First-principles data

Crystal, Space group, System, Method, Remark, Result
Ta3NbTi2C6, P3m1, -, r2SCAN, -, electronic density of states near the Fermi level (within about 0.4 eV) 0.315 states/eV per atom
Zr3Ti3FeSe2, P31m, -, r2SCAN, -, electronic density of states near the Fermi level (within about 0.4 eV) 0.709 states/eV per atom
(100) Rh8Cu surface, I4/mmm, film thickness 8.0 Å, PBEsol, -, electronic density of states near the Fermi level (within about 0.2 eV) 1.718 states/eV per atom
(100) Zn3Se2Te surface, I-4m2, film thickness 6.1 Å, N12, -, electron affinity 3.44 eV
(101) RhPt2Zn3 surface, P4/mmm, film thickness 11.4 Å, HSE06, doubtful: it includes the strain energy of another functional's geometry, surface formation energy 1.97 J m-2
La4As2TeS, Imma, -, HSE06, -, theoretical band-gap energy 0.00 eV
Rh2Ni5Al7, P2/m, "neutral aluminum vacancy (VAl) (site 4 of 4), 28-atom host supercell, chemical potentials taken from the elemental phases", r2SCAN, -, formation enthalpy 2.61 eV
HfNbInC, P-3m1, "(11-20) surface, 6.4 Å film", PBEsol, -, surface formation energy 2.41 J m-2
ordered Ag3In0.25Al0.75, P4/mmm, "neutral aluminum interstitial (Al(i)), 32-atom host supercell, chemical potentials taken from the elemental phases", PET-OMAD-S (machine-learned potential), -, formation enthalpy 2.30 eV
Ni6Zn2N, Fm-3m, -, r²SCAN+rVV10, doubtful: it includes the strain energy of another functional's geometry, ΔEf -0.19 eV/atom
BaAg2SnS2Se2, C2, -, HSE06, -, atomic volume 27.2 Å^3/atom
In4Ga2Se5S, P3m1, "neutral antisite gallium on the indium sublattice (GaIn) (site 1 of 4), periodic cell with 36 atoms", DD-r²SCANH, -, theoretical largest gap near EF 1.527 eV; theoretical highest occupied to lowest unoccupied eigenvalue gap 1.527 eV